Simulation summary

Cd replacing Zr in HZO (#2) (chemically ordered alloy) was studied in HSE06 (remark: a charge may not be stable; a further charge may be stable), where its most positive stable charge state equals 1 e.